First-principles data

Compound	Symmetry	Theory	Result
Sm₃TiSb₅	P6₃/mcm, hexagonal	r²SCAN+rVV10	reflectivity for light of wavelength 450 nm 49 %; reflectivity for light of wavelength 550 nm 51 %; reflectivity for light of wavelength 633 nm 54 %; reflectivity for light of wavelength 650 nm 53 %
CaMgAu₂Zn₂	P3̄m1, trigonal	DFT (r2SCAN)	bare conduction-electron plasma energy Ep 6.57 eV; minimum unscreened plasma energy over polarizations 5.56 eV; position of the lowest plasmon resonance 8.64 eV; LSPR quality factor −ε′/ε″ (λ = 633 nm) 1.0; solar absorptivity of the opaque material 29 %; daylight transmittance of a 10 nm film 40 %
PtCu2Au8	C2/m	DFT (r2SCAN)	elastic modulus c11 205 GPa; elastic modulus c12 153 GPa; elastic modulus c13 129 GPa; elastic modulus c22 190 GPa; elastic modulus c23 152 GPa; elastic modulus c33 216 GPa
Heusler Rh₂MnSn	Fm3̄m, cubic	DFT (r2SCAN)	bare conduction-electron plasma energy Ep 4.86 eV; position of the lowest plasmon resonance 6.14 eV; solar absorptivity of the opaque material 49 %; daylight transmittance of a 10 nm film 31 %; average interband contribution to Im(ε) in the 800–2500 nm range 18
Ag₃HfF₈	Pm3̄m, cubic	DFT (r2SCAN)	silver site moment 0.25 μ_B; fluorine site moment 0.03 μ_B
Y₂Sc₃Pd₄Si₆	Immm, orthorhombic	DFT (r2SCAN)	optical absorption per unit volume of a small spherical particle in water between 400 and 700 nm 13 μm²/μm³; optical absorption per unit volume of a small spherical particle in water between 700 and 1350 nm 5.2 μm²/μm³
C₃₂H₃₂N₂	P1̄, triclinic	r²SCAN+rVV10	Pugh's ratio B/G 3.23; speed of longitudinal sound waves 3.83 km/s; transverse speed of sound 1.79 km/s; vm 2.02 km/s; TD 296 K; minimum lattice thermal conductivity 1.0 W/mK
Ca2Ag5F12	P-1	DFT (r2SCAN)	formation energy from the elements -2.16 eV/atom
Hf₄NiCuP₂	Pm, monoclinic	DFT (r2SCAN)	shear modulus of elasticity 103 GPa; Young modulus 257 GPa; ν 0.25; density ρ 11.5 g cm⁻³; bulk modulus 170 GPa; universal elastic anisotropy index 0.23
SrSnB₂S₆	R3̄, rhombohedral	DFT (r2SCAN)	shear modulus of elasticity 21.3 GPa; Young modulus 56.1 GPa; ν 0.32; density ρ 3.08 g cm⁻³; bulk modulus 49.0 GPa; universal elastic anisotropy index 1.4
TiCuAg	P4/nmm, tetragonal	DFT (r2SCAN)	bare conduction-electron plasma energy Ep 3.81 eV; minimum unscreened plasma energy over polarizations 3.33 eV; position of the lowest plasmon resonance 10.50 eV; LSPR quality factor −ε′/ε″ (λ = 633 nm) 0.48; solar absorptivity of the opaque material 35 %; daylight transmittance of a 10 nm film 19 %
LaSc2Zn9	R-3m	DFT (r2SCAN)	cell volume per atom 17.2 Å³ per atom
CaPdAl	P6̄2m, hexagonal	DFT (r2SCAN)	formation energy from the elements -0.70 eV/atom
BaAg₂PbF₈	I4̄, tetragonal	DFT (r2SCAN)	theoretical smallest same-k valence-to-conduction gap with SOC 0.73 eV
ScWMoO₆	P3̄1c, trigonal	r²SCAN+U	mean local plus induced spin moment per Mo atom 3 μ_B
Rb2N2Te	C2/c	r²SCAN+rVV10	electron effective mass along b 1.6 m_e; effective mass of electrons at an angle of 17° to the normal of the (100) plane 1.6 m_e; conduction-band effective mass at 17° from the c axis 1.8 m_e